{"compound": "gas-phase dissociative electron attachment e⁻ + Te(SiMe3)Cl → Te(SiMe3)⁻ + Cl", "method": "PBE0-D3(BJ)//ωB97X-D3(BJ)", "remark": "not checked against measurements", "reaction threshold energy from thermochemistry at 0 K [eV]": 0.51}
{"compound": "the gas-phase dissociative ionization e⁻ + BMe(OEt) → B(OEt) + CH3⁺ + 2 e⁻", "method": "r2SCAN-D4//ωB97X-D3(BJ)", "remark": "not checked against measurements", "reaction threshold energy from thermochemistry at 0 K [eV]": 12.70}